Calculations on a Xe atom (no bond to the surface) of reacted XeF2 (split into Xe (with no bond to the surface) and 2 × F (on Mg)) on bare MgO(100) (coverage 0.71 per nm²) with PBEsol ΔSCF on r²SCAN+rVV10 geometries (remark: its lab check passed, but had no case like this; other products may be lower) yield a core-level Xe 3d5/2 binding energy (from the vacuum level of the adsorbate-free surface, calibrated to one measured line) of 675.12 eV.